Computed values

| Formula | Space group | Method | Remark | Wiedemann–Franz estimate of κ$_{e}$ at T = 300 K [W m⁻¹ K⁻¹] | Bulk-to-shear modulus ratio | P-wave velocity V$_{P}$ [km s⁻¹] | Shear wave velocity [km s⁻¹] | Average speed of sound [km s⁻¹] | θ$_{Debye}$ [K] | κ$_{ph}$,min [W m⁻¹ K⁻¹] |
|---|---|---|---|---|---|---|---|---|---|---|
| YbIn2 | P63/mmc | r2SCAN meta-GGA | metallic, and in good metals electrons carry most of the heat | 37 | 1.52 | 3.31 | 1.96 | 2.17 | 218 | 0.46 |